Calculated properties

Crystal & Space group & Theory & Longitudinal sound speed of a polycrystal [km/s] & Shear sound speed of a polycrystal [km/s] & Debye temperature from the elastic constants [K] & measured \\
\hline
beta-boron trioxide & - & r2SCAN, from the elastic constants & 11.38 & 7.42 & 1235 & B2O3 (amorphous): longitudinal speed of sound 3315 m/s, Debye temperature 259 K (from elastic constants, sound velocities); B2O3 (amorphous, glass): transverse speed of sound 1.933 km/s (ultrasonic) \\
monoclinic BiMnO$_4$Pb & P2$_1$/c & r2SCAN+U, from the elastic constants & 3.04 & 1.60 & 204 & - \\